{"compound": "Hf3CN2", "space_group": "P-3m1, No. 164", "method": "GGA-PBE", "C33 [GPa]": 460.8, "C44 [GPa]": 194.1}